Calculated properties

r2SCAN run on zinc oxide (ZnO) in P63mc, hexagonal wurtzite, hydrostatic expansion (remark: not checked against measurements; the crystal gives way abruptly) finished: ideal hydrostatic tensile strength (first maximum of the true stress) = 22.9 GPa, average engineering linear strain at the stress maximum = 10.2 %